DFT results

We ran HSE06 hybrid DFT on K2AuIBr4 in C2/m and found that its formation enthalpy is -1.0 eV per atom.
When a sheet of TaMo2S6 in Cm (1 layer) is calculated with r²SCAN+D3(BJ), the formation enthalpy is -1.0 eV per atom.